Simulation summary

* KBiS2 (P-3m1), (11-20) surface, 8.1 Å film: optB86b-vdW ionization potential 4.65 eV
* monoclinic In2Ga4Te5Se (Cm), two-dimensional (2D) nanosheet, number of layers: 2: DFT-LDA (remark: doubtful) ionization potential 5.15 eV
* H2MnOCl2 (Pnma), (100) surface, 4.4 Å film: r2SCAN meta-GGA ionization potential 5.77 eV
* (11-20) rhombohedral SnGe4Se2Te3 surface (R3m), 8.3 Å thick film: DFT (PBEsol) ionization potential 4.58 eV